Computed values

We ran B3LYP-D4/C-PCM with no outer waters on [Ge(C₂H₄O₂)(OH)₄]²⁻ dissolved in water (octahedral, singlet, ligand bound by 2 alcohol O; ligand, in any protonation state: ethylene glycol) and found that its highest harmonic frequency is 3819 cm^-1.

We ran B3LYP-D4/C-PCM with no outer waters on aqueous [VO(H2PO4)(H2O)4]⁺ (distorted octahedral, doublet, ligand bound by 1 phosphoryl O, protonated at phosphoryl O ×2; ligand, in any protonation state: phosphate) and found that its highest harmonic frequency is 3819 cm^-1.

We ran B3LYP-D4/C-PCM with no outer waters on [MoOCl₂(OH)₃]²⁻ dissolved in water (spin doublet, distorted octahedral coordination) and found that its highest harmonic frequency is 3825 cm^-1.

When Sc(H₃SiO₄)(OH)(H₂O)₄⁺ (aq) (octahedral, singlet, ligand bound by 1 O, protonated at O ×3; ligand, in any protonation state: silicate) is calculated with B3LYP-D4/C-PCM with no outer waters (remark: a structure keeps a stray imaginary mode), the highest harmonic frequency is 3838 cm^-1.

We ran B3LYP-D4/C-PCM with no outer waters on Cu(C₆H₁₂NO₄)(H₂O)₂⁺ (aq) (distorted octahedral, doublet, ligand bound by 2 alcohol OH, 1 amine N and 1 carboxyl O, protonated at coordinated alcohol O ×2; ligand, in any protonation state: bicinate) and found that its highest harmonic frequency is 3821 cm^-1.

When [Ru(C₂H₆NO)(C₂H₇NO)(H₂O)₂]²⁺(aq) (octahedral, doublet, ligand bound by 1 alcohol O, 1 alcohol OH and 2 amine N, protonated at coordinated alcohol O; ligand, in any protonation state: ethanolamine) is calculated with B3LYP-D4/C-PCM with no outer waters, the highest harmonic frequency is 3808 cm^-1.

We ran B3LYP-D4/C-PCM with no outer waters on aqueous [Ti(H2PO4)2(OH)3(H2O)]⁻ (octahedral, singlet, ligand bound by 2 phosphoryl O, protonated at phosphoryl O ×4; ligand, in any protonation state: phosphate) and found that its highest harmonic frequency is 3801 cm^-1.

When aqueous [Cr(SO4)2(H2O)4]⁻ (octahedral, quartet, ligand bound by 2 sulfuryl O; ligand, in any protonation state: sulfate) is calculated with B3LYP-D4/C-PCM with no outer waters, the highest harmonic frequency is 3772 cm^-1.